Crystal & Space group & System & Theory & Remark & Result \\
\hline
hexagonal Al3Ir & #194 & Hf_Ir, 12.5% Hf & BEEF-vdW & - & density of states N(E) averaged over approximately EF ± 0.4 eV 0.200 states/eV per atom \\
LaZnGa3 & P-1 & neutral Zn vacancy, 30-atom cell & HSE06 & - & density of states N(E) averaged over approximately EF ± 0.4 eV 0.253 states/eV per atom \\
tetragonal InMg2NbRh4 & #123 & - & optPBE-vdW & - & density of states N(E) averaged over approximately EF ± 0.4 eV 0.361 states/eV per atom \\
Sc8As3Te4S & R-3m & neutral Sc vacancy (next to 3 As and 3 Te), 32-atom cell & HSE06 & - & density of states N(E) averaged over approximately EF ± 0.4 eV 0.337 states/eV per atom \\
rhombohedral La4O & #166 & - & r2SCAN & - & density of states N(E) averaged over approximately EF ± 0.4 eV 1.069 states/eV per atom \\
Y3BiTe2 & C2/m & - & r2SCAN & - & density of states N(E) averaged over approximately EF ± 0.4 eV 0.481 states/eV per atom; isotropic shear modulus μ (Hill approximation) 31.27 GPa; VRH-averaged elastic modulus E 80.44 GPa; Poisson's ratio (Voigt–Reuss–Hill average) 0.286; longitudinal sound speed in the polycrystalline material 3.939 km/s; isotropic aggregate VS 2.156 km/s \\
orthorhombic Au2Cu & #62 & - & WC & - & density of states N(E) averaged over approximately EF ± 0.4 eV 0.296 states/eV per atom \\
tetragonal GePd9Zr2 & #123 & Nb_Zr, 1 in 4 & HSE06 & doubtful: the average over energy may be far from the value at the Fermi level itself, and can even change the other way & density of states N(E) averaged over approximately EF ± 0.4 eV 0.275 states/eV per atom \\
cubic AsCr6Ga & #200 & Hg_Ga, 1 in 4 & TM & - & density of states N(E) averaged over approximately EF ± 0.4 eV 0.799 states/eV per atom \\
orthorhombic AuCa6Zn5 & #65 & - & r2SCAN & - & density of states N(E) averaged over approximately EF ± 0.4 eV 0.614 states/eV per atom \\
tetragonal Ca3N3Ni4Si4 & #139 & - & r2SCAN & - & density of states N(E) averaged over approximately EF ± 0.4 eV 0.257 states/eV per atom \\
cubic CaCu6O8 & #225 & - & r²SCAN+D4 & - & density of states N(E) averaged over approximately EF ± 0.4 eV 0.446 states/eV per atom \\
tetragonal IrNiTaZn & #119 & Pt_Ir, 1 in 8 & PBEsol & - & density of states N(E) averaged over approximately EF ± 0.4 eV 0.605 states/eV per atom \\
TiW4Si10 & I4/mmm & Cr substituting for W (site 1 of 2), 12.5% Cr & r²SCAN+SOC & - & density of states N(E) averaged over approximately EF ± 0.4 eV 0.194 states/eV per atom \\
Sc2FeSiSn & C2/m & neutral Fe-on-Si antisite, 30-atom cell & r2SCAN & doubtful & density of states N(E) averaged over approximately EF ± 0.4 eV 0.614 states/eV per atom; spin polarisation in the vicinity of the Fermi level -19.16 %; M_tot per cell 6.675 μB; largest local magnetic moment (spin contribution) 2.268 μB \\
1T-S2V & - & - & r²SCAN+D3(BJ) & - & density of states N(E) averaged over approximately EF ± 0.4 eV 0.540 states/eV per atom; spin polarisation in the vicinity of the Fermi level 69.51 %; largest local magnetic moment (spin contribution) 1.097 μB \\
HfVMo14 & Cmmm & neutral Mo vacancy (site 6 of 6), 32-atom cell & HSE06 & - & density of states N(E) averaged over approximately EF ± 0.4 eV 0.492 states/eV per atom \\
Ag3TeS3 & P21/m & neutral S vacancy (site 1 of 3), 28-atom cell & HSE06 & - & density of states N(E) averaged over approximately EF ± 0.4 eV 0.227 states/eV per atom \\
ScTe & P4/nmm & neutral Te interstitial, 32-atom cell & PBEsol & - & density of states N(E) averaged over approximately EF ± 0.4 eV 0.663 states/eV per atom \\
Mg2Pd3AuZn10 & Cm & - & BEEF-vdW & - & density of states N(E) averaged over approximately EF ± 0.4 eV 0.293 states/eV per atom \\
mitrofanovite Pt3Te4 & #166 & N_Te (site 2 of 2), 1 in 16 & PBEsol & - & density of states N(E) averaged over approximately EF ± 0.4 eV 0.361 states/eV per atom \\
rhombohedral Te3Ti2 & #148 & neutral Te_Ti (7-fold site), 30-atom cell & HISS & - & density of states N(E) averaged over approximately EF ± 0.4 eV 0.505 states/eV per atom \\
tetragonal AsCu3S4 & #121 & Se_As, 1 in 4 & vdW-DF-cx & - & density of states N(E) averaged over approximately EF ± 0.4 eV 0.295 states/eV per atom \\
monoclinic MoNb10W & #12 & - & PBEsol & - & density of states N(E) averaged over approximately EF ± 0.4 eV 1.184 states/eV per atom; isotropic shear modulus μ (Hill approximation) 35.89 GPa; VRH-averaged elastic modulus E 101.6 GPa; highest phonon frequency at q = 0 for the cell used in the calculation 235.1 cm-1; alloy formation enthalpy from the P-3m1 parent compounds Nb5Mo and Nb5W -0.336 meV/atom; Poisson's ratio (Voigt–Reuss–Hill average) 0.415 \\
trigonal Mo3S6Se2Sn & #156 & - & SG4 & - & density of states N(E) averaged over approximately EF ± 0.4 eV 0.075 states/eV per atom \\
tetragonal Ge2MnVZr2 & #115 & Cr_Mn, 1 in 4 & r2SCAN & doubtful & density of states N(E) averaged over approximately EF ± 0.4 eV 0.470 states/eV per atom; spin polarisation in the vicinity of the Fermi level -1.41 %; M_tot per cell 4.586 μB; largest local magnetic moment (spin contribution) 3.489 μB \\
hexagonal Al3AuRh2Zr3 & #189 & neutral Au_Zr, 27-atom cell & PBEsol & - & density of states N(E) averaged over approximately EF ± 0.4 eV 0.491 states/eV per atom \\
rhombohedral In4MgS8Sn & #160 & Tl_In (4-fold site), 1 in 8 & r²SCAN+D3(BJ)-ATM+SOC & - & density of states N(E) averaged over approximately EF ± 0.4 eV 0.104 states/eV per atom \\
trigonal Al2Ge2La & #164 & - & PBEsol & - & density of states N(E) averaged over approximately EF ± 0.4 eV 0.373 states/eV per atom \\
BaInBi4 & F-43m & - & WC & - & density of states N(E) averaged over approximately EF ± 0.4 eV 0.501 states/eV per atom \\
tetragonal Ni2Rh5Ru & #139 & Ag_Ru, 1 in 4 & r²SCAN+rVV10 & - & density of states N(E) averaged over approximately EF ± 0.4 eV 1.006 states/eV per atom; spin polarisation in the vicinity of the Fermi level -15.53 %; M_tot per cell 21.38 μB; largest local magnetic moment (spin contribution) 1.333 μB \\
hexagonal Rh2Sr & #194 & - & r²SCAN+SOC & - & density of states N(E) averaged over approximately EF ± 0.4 eV 0.938 states/eV per atom \\